Calculated properties

Compound  Space group  measured  Functional  Longitudinal speed of sound in a polycrystal [km/s]  Transverse speed of sound in a polycrystal [km/s]  Elastic Debye temperature [K]
orthorhombic intermetallic Y3Au2  Cmmm  -  PBEsol  3.221  1.517  172.3
cubic intermetallic NaCdBi  F-43m  -  SOGGA  2.819  1.484  161.0
RbK3Zn2Se4  Cm  -  PBEsol  3.173  1.682  181.3
monoclinic Sn3Pb3C4Ge2  Cm  -  PBEsol  4.134  2.284  275.5
cubic intermetallic NaLiAgBi  F-43m  -  PET-MAD-S 1.6 (machine-learned potential)  3.030  1.642  196.5
Ta2WNb3  Amm2  -  PBEsol  4.605  2.009  261.6
cubic intermetallic MgPt6Ag  Fm-3m  -  LDA  4.372  2.062  280.7
cubic intermetallic CrFe4Co  F-43m  -  PET-OMat-S (machine-learned potential)  5.626  3.395  492.8
rhombohedral potassium thallium tin bromide (KTlSn2Br6)  R3  -  PBEsol  2.357  0.987  100.5
orthorhombic Ga2Al2P3Sb  Cmm2  -  PBEsol  5.868  3.334  392.5
tetragonal YInP2O8  I-4m2  -  PBEsol  6.933  3.615  533.5
orthorhombic Y2Ni4Ge2SbAs  Amm2  -  PBEsol  4.892  2.385  313.7
cubic intermetallic TaMnIrAl  F-43m  -  optPBE-vdW  5.455  3.011  410.7
Zr4C3P  Pm-3m  -  PBEsol  7.856  4.716  642.7
hexagonal intermetallic VZr2  P6/mmm  -  SOGGA  4.967  2.524  317.1
cubic Ba2TiGeO6  Fm-3m  -  rigid-ion Morse (force field)  6.724  3.731  534.4
Sc6Pd3Li2Ag  Immm  -  PBEsol  4.964  2.520  320.5
orthorhombic Al4P2AsSb  Amm2  -  N12  6.250  3.554  417.5
cubic cobalt platinum silicide (CoPt3Si8)  Pm-3m  -  HSE06  5.370  2.218  303.7
Cr2MoSi  Ama2  -  PBEsol  7.727  4.380  628.3
monoclinic intermetallic Y2RhGa3  Cm  -  PBEsol  4.674  2.495  310.2
MgMn3SeTe3  C2  -  r2SCAN  3.653  1.746  187.7
Al2In2P2AsSb  P1  -  PET-OMat-S (machine-learned potential)  4.853  2.729  304.2
triclinic CsYIn2I5Br  P1  -  PBEsol  1.720  0.624  59.07
cubic manganese nickel bismuth antimonide (Mn4Ni4BiSb3)  P-43m  -  PET-OMat-S (machine-learned potential)  4.423  2.428  309.7
orthorhombic intermetallic Ba2MgInAl6  C222  -  PBEsol  4.955  2.977  338.7
zinc-blende InSb  F-43m  longitudinal speed of sound = 3.59 km/s (293 K), transverse speed of sound = 1.91 km/s (293 K), Debye temperature = 207 K  r2SCAN  3.624  2.003  202.7
Sc3Ru2Cu  Cmmm  -  PBEsol  5.585  2.934  387.4
orthorhombic CsKZnSiTe4  I222  -  LDA  2.804  1.525  159.5
tetragonal intermetallic Co2FeGa  P4/mmm  -  PBEsol  6.046  3.158  469.6
orthorhombic Al2Ga3N4P  Imm2  -  HSE06  7.981  4.577  652.2
monoclinic Ga2AsP  Cm  -  PET-OMAD-S (machine-learned potential)  5.100  2.918  347.9